First-principles data

[PBEsol] Pd8AgTe2 (C2/m, #12): lattice constant a = 14.68 Å, lattice constant b = 4.070 Å, lattice constant c = 6.330 Å, density = 11.30 g/cm³, mean distance to the nearest neighbour = 2.660 Å, β of the conventional cell = 109.3 °
[r2SCAN+D3(BJ)-ATM] YZn3N3 (P6_3/mmc, #194): formation energy = -0.66 eV per atom
[HSE06] V2Si2O7 (C2/m, #12), indium substituting for silicon (In_Si), 1/6 substitution (remark: doubtful: the cell isn't fully relaxed): substitution energy = 5.65 eV
[HSE12s] TiAgIn(11-20) (P6_3/mmc, #194), 9.3 Å thick film: calculated band gap = 0.00 eV
[TASK] cadmium indate (I4_1/amd, #141), silver substituting for cadmium (AgCd), 1/4 substitution: net spin moment of the cell = 1 μB, largest spin moment on one atom = 0.370 μB
[HSE06] AgCuGeSe3 (Cc, #9) (remark: doubtful: it includes the strain energy of another functional's geometry): formation energy = -0.31 eV per atom
[PBEsol] Pd2AuCuSn4, thin (10-10)-oriented layer, about 11 Å thick, with lead in place of the outermost tin: mean distance to the nearest neighbour = 2.667 Å, height between the outermost atoms = 9.680 Å, distance from a replaced site to the nearest atom of the rest of the film = 2.727 Å
[LAK] alpha-lead dioxide: calculated gap between filled and empty levels = 0.000 eV
[SOGGA] Ta2Rh3 (Fdd2), neutral O interstitial, 30-atom cell: density of states within about 0.4 eV of the Fermi level = 0.630 states/eV per atom
[PBEsol] ordered Ba0.5Sr0.5Ga3Al0.75In0.25 (I4mm, #107): energy of mixing from BaSrGa6Al2 and BaSrGa6In2 in the P4mm structure = 0.137 meV/atom
[r2SCAN] CaYAuSn(110) (F-43m, #216), 12.9 Å thick film: work function = 3.38 eV
[PET-MAD-S 1.6 (machine-learned potential)] ZrPd14In (P4/mmm), neutral Pd vacancy (site 1 of 5), 32-atom cell, from the pure elements: formation energy = 1.44 eV
[r2SCAN] IrNiO4 (I4_1md, #109): lattice constant a = 6.231 Å, lattice constant c = 6.120 Å
[SevenNet-l3i5 (machine-learned potential)] α-Sr2VO4(001), 12.6 Å thick film: surface energy = 0.52 J/m²
[HSE03] ScCo2(10-10) (P6_3/mmc, #194), 12.4 Å thick film (remark: doubtful: it includes the strain energy of another functional's geometry): surface energy = 1.56 J/m²
[r2SCAN+D3(BJ)-ATM] In3N2As (P3m1, #156), germanium substituting for arsenic (GeAs) (site 2 of 2), 1/6 substitution (remark: doubtful: the moment doesn't fit the electron count, so bands are partly filled on this k-mesh): net spin moment of the cell = 0.748 μB, largest spin moment on one atom = 0.089 μB